Compound, System, Method, Result
gaseous SnCl4(thf)⁻, "doublet, in loosely held pieces, anion of: tetrachloro(tetrahydrofuran)tin", ωB97X-D3(BJ), shortest Sn–Cl interatomic distance 2.383 angstrom; interatomic distance d(Sn-O) 5.830 angstrom
gaseous SnCl3(NEt2), -, PBE0-D3(BJ), shortest Sn-Cl bond in the coordination sphere of the central atom 2.304 angstrom; largest Sn-Cl separation between central Sn and a ligand Cl 2.321 angstrom; distance from the central Sn to the ligand N atom 2.004 angstrom; IAO charge on the central Sn 1.32 e; Q_Bader of the central Sn 2.07 e